DFT results

r2SCAN with HSE06 band edges predicts that carbon on the oxygen site (C$_\text{O}$) in BaTa$_2$O$_6$ (barium metatantalate) (P-31m, No. 162) (defect formation energy minimized over growth conditions) (remark: further charges may be stable) has a formation energy (charge -2, Fermi level at VBM) of 11.18 eV.

DFT-HSE06 gives InTe (indium monotelluride) (C2/m, No. 12) a calculated monolayer bandgap E$_g$ of 1.86 eV.

r2SCAN+rVV10 predicts that α-NaFeO2-type KBiSe$_2$(0001) surface (top layer a half layer of K, then Se) has an isotropic surface stress f (tensile positive) of -0.1 N/m.

DFT-HSE06 gives a sulfur–beryllium defect pair (S$_\text{As}$–Be$_\text{Ga}$) in GaAs (gallium(III) arsenide) a total magnetic moment in charge state 0 of 0 Bohr magnetons.

DFT-HSE06 gives Sn on Bi's site in Bi3ScO6 (R-3) a (+1/-1) CTL above the VBM of 2.18 eV and a (+1/-1) CTL below the CBM of 1.28 eV.

DFT-r2SCAN predicts that the (100) surface of Zr2O(PO4)2 (Cmce) (ending in 2 O over Zr2O5P2) has an outward relaxation of surface O atoms relative to the slab center of -0.04 Å.

r2SCAN+rVV10 with HSE06 band edges predicts that an arsenic-on-phosphorus antisite (As$_\text{P}$) in In$_8$As$_7$P (F-43m, No. 216) (defect formation energy minimized over growth conditions) has an energy of defect formation with the Fermi level at the gap centre of -0.05 eV.

DFT-r2SCAN predicts that the (100) surface of W3Fe3N (Fd-3m) (ending in half a plane of Fe2N2 over 2 Fe) has an isotropic surface stress f (tensile positive) of 2.7 N/m.

DFT-HSE06 gives the (110) surface of Cu2ZnSiTe2Se2 (C2) (ending in half a plane of Zn over Se, from the bulk band edges) a VBM depth below vacuum of 5.66 eV.

r2SCAN+rVV10 with HSE06 band edges predicts that nitrogen on the oxygen site (N$_\text{O}$) in C$_{14}$H$_{11}$LiO$_4$ (P-1, No. 2) (lattice site 2i, frac. coords [0.47, 0.93, 0.12]) has a (0/-1) CTL above the VBM of 2.17 eV and a (0/-1) CTL below the CBM of 2.27 eV.

DFT-r2SCAN gives Ce$_2$Ni$_5$B$_4$(001) surface (C2/m, No. 12) (top layer a half layer of Ni, then Ce) a work function of 2.83 eV.

DFT-HSE06 predicts that SrGaAlTe$_4$(110) surface (P4/nbm, No. 125) (top layer a half layer of Sr, then Te, from the bulk band edges) has a CBM depth below vacuum of 2.80 eV.

DFT-r2SCAN predicts that MgAlON(110) surface (Pca2$_1$, No. 29) (top layer AlN, then AlN, from the bulk band edges) has a VBM depth below vacuum of 5.92 eV.

r2SCAN with HSE06 band edges gives nitrogen on the oxygen site (N$_\text{O}$) in scheelite calcium tungsten oxide an emission FWHM at 300 K for electron capture in charge state 0 of 0.69 eV.

r2SCAN with HSE06 band edges predicts that sulfur on the oxygen site (S$_\text{O}$) in V$_2$O$_3$(SeO$_4$)$_2$ (C2/c, No. 15) (Wyckoff position 8f (0.1, 0.11, 0.62)) (remark: further charges may be stable) has an emission FWHM at 300 K for electron capture in charge state +1 of 0.54 eV.

DFT-HSE06 predicts that a gallium-on-copper antisite (Ga$_\text{Cu}$) in CuHg$_2$GaS$_4$ (I-4, No. 82) (remark: further charges may be stable) has a (+2/+1) CTL above the VBM of 0.96 eV, a (+2/+1) CTL below the CBM of 0.02 eV, a (+1/0) CTL above the VBM of 0.98 eV and a (+1/0) CTL below the CBM of 0.00 eV.